{"compound": "scandium aluminate", "space_group": "Pm-3m", "method": "MS2", "remark": "doubtful: it includes the strain energy of another functional's geometry", "enthalpy of formation [eV/atom]": -2.95}
{"compound": "CdPbAs2 (cadmium lead arsenide)", "space_group": "I-42d", "method": "DFT-PBEsol", "enthalpy of formation [eV/atom]": 0.07}
{"compound": "Mg4ZnHgAs4 (magnesium zinc mercury arsenide)", "space_group": "P3m1", "system": "(1+1) SL", "method": "DFT-PBEsol", "enthalpy of formation [eV/atom]": -0.40}
{"compound": "Zn2VS4 (zinc vanadium sulfide)", "space_group": "I-4", "method": "optB88-vdW", "enthalpy of formation [eV/atom]": -1.00}
{"compound": "Ba2AuAs (barium gold arsenide)", "space_group": "Fm-3m", "method": "AM05", "remark": "doubtful: it includes the strain energy of another functional's geometry", "enthalpy of formation [eV/atom]": -0.91}
{"compound": "ordered Hf0.5Zr0.5In3", "space_group": "I4mm", "system": "(1+1) SL", "method": "DFT-PBEsol", "enthalpy of formation [eV/atom]": -0.24}
{"compound": "intermetallic Mg4Ta2Pd3Pt3", "space_group": "Pmma", "system": "(2+2) SL", "method": "DFT-PBEsol", "enthalpy of formation [eV/atom]": -0.66}
{"compound": "ZrV2Mn", "space_group": "P4/mmm", "method": "MACE-MPA-0 (machine-learned potential)", "enthalpy of formation [eV/atom]": -0.02}